Crystal	Method	Remark	Log10 of an upper bound on the high-pressure rate constant in s⁻¹ (200 °C)	Log10 of an upper bound on the high-pressure rate constant in s⁻¹ (300 °C)	Log10 of an upper bound on the high-pressure rate constant in s⁻¹ (400 °C)
the gas-phase reaction InCl2(OSiH3) → InCl2 + OSiH3	a collision-limit estimate on ωB97M(2)//PBE0-D3(BJ)	not checked against measurements	-21.9	-14.8	-9.9